DFT results

crystal, case, method, remark, smallest bonded Cu–Cu distance [angstrom], upper end of the Cu–Cu bond-length range [angstrom], interatomic distance of the Cu-Cl bond (substrate to adsorbate) [angstrom], interatomic distance of the Cu-W bond (substrate to adsorbate) [angstrom]
adsorbate-free Cu (100) facet, "surface Cu atom (bonded to 8 Cu, and to Cl and W of the adsorbate; 0.1 Å above the adsorbate-free surface's top heavy atom; one of 2 alike) beside the adsorbed product of the step WCl5 → WCl4* + Cl*, θ = 0.99 nm⁻²", r2SCAN+rVV10, may be in another magnetic state; the product may have lower forms, 2.51, 2.59, 2.33, 3.09